First-principles data

CaY4Pd5 intermetallic [P4/mmm, No. 123] by r²SCAN → electronic density of states at the Fermi level N(EF) 0.56 per eV per atom
Mg2PdZn5 intermetallic [I4/mmm, No. 139] by r²SCAN → bandwidth of hyperbolic dispersion 0.00 eV, mean imaginary part of the interband dielectric function from 800 to 2500 nm 49
Ag4InGa2 intermetallic [Cmmm, No. 65] by r²SCAN → free-carrier plasma frequency 7.00 eV, square root of the mean-square Fermi velocity 10.5 ×10⁵ m/s, product of resistivity and mean free path 11.0 ×10⁻¹⁶ Ω m², lowest Drude plasma frequency 6.61 eV, largest intraband plasma frequency 7.46 eV, resistivity × MFP along the best axis 9.59 ×10⁻¹⁶ Ω m²
La2NiCu2 intermetallic [C2/m, No. 12] by r²SCAN → formation energy from the elements -0.2 eV per atom
CeCr3(BO3)4 [R32, No. 155] by r2SCAN+U → average Bader volume per Ce atom 17.1 Å³, average Bader volume per Cr atom 7.7 Å³, average Bader volume per B atom 1.5 Å³, average Bader volume per O atom 12.7 Å³
barium cerium chromium sulfide Ba3CeCrS6 [R-3c, No. 167] by r2SCAN+rVV10 shifted to the HSE06 gap → calculated energy difference ΔE (absorption onset minus band gap) 0.04 eV, direct-transition absorption onset at α = 10 × 10⁴ cm⁻¹ 2.77 eV, direct-transition absorption coefficient α(589 nm) 0.00 per μm, ideal PCE at 0.5 μm absorber thickness (direct transitions only) 10.6 %
potassium erbium scandium telluride K3ErSc2Te6 [C2/m, No. 12] by r2SCAN+rVV10 → electron band mass 0.65 m0
Fe2Pd2Pt [Immm] by r²SCAN → on-site magnetic moment m_Fe 3.37 μ_B, on-site magnetic moment m_Pd 0.33 μ_B, on-site magnetic moment m_Pt 0.43 μ_B
ScMg2Au intermetallic [Cmcm, No. 63] by r²SCAN → Mg quadrupolar coupling constant CQ (absolute value) 4.43 MHz, highest-frequency Mg NQR line 1.32 MHz
C16H12BF4FeNO2 [P-1, No. 2] by r2SCAN+rVV10 shifted to the HSE06 gap → long-wavelength index of refraction 1.79, high-frequency dielectric constant 3.19, optical constant n at 589 nm 1.84, long-wavelength birefringence 0.147, 589 nm birefringence 0.157, Abbe value 20
Y2NiIn3 intermetallic [Pmm2, No. 25] by r²SCAN → bandwidth of hyperbolic dispersion 0.00 eV, mean imaginary part of the interband dielectric function from 800 to 2500 nm 27
Pd9Au2Sb [P4/mmm] by r²SCAN → free-carrier plasma frequency 3.23 eV, square root of the mean-square Fermi velocity 2.95 ×10⁵ m/s, product of resistivity and mean free path 16.2 ×10⁻¹⁶ Ω m², lowest Drude plasma frequency 3.21 eV, largest intraband plasma frequency 3.26 eV, resistivity × MFP along the best axis 14.8 ×10⁻¹⁶ Ω m²
MgHf5Zn6 intermetallic [Immm, No. 71] by r²SCAN → interband ε2 at 0.5 eV 37, interband ε2 at 0.75 eV 40, interband ε2 at 1 eV 33, interband ε2 at 1.25 eV 28, interband ε2 at 1.5 eV 28, interband ε2 at 2 eV 23
trirutile-type MnSb2O6 by r2SCAN+U → density-of-states mass of conduction electrons 0.30 m0, conduction band effective density of states Nc at 300 K 4.2e+18 cm⁻³, ΔE to next CB (same spin) 2.00 eV, hole eff. mass 8.5 m0, DOS effective mass m*_DOS (holes) 9.5 m0, effective DOS Nv (T = 300 K) 7.3e+20 cm⁻³
C12H6Cl2N4O5 [P-1, No. 2] by r2SCAN+rVV10 → formation energy from the elements 0.0 eV per atom
magnesium iron chromium oxide Mg3FeCr8O16 [P1, No. 1] by r2SCAN+U → stiffness matrix element C24 -15.7 GPa, stiffness matrix element C25 -0.3 GPa, stiffness matrix element C26 0.3 GPa, stiffness matrix element C34 4.5 GPa, stiffness matrix element C35 -2.8 GPa, stiffness matrix element C36 -0.5 GPa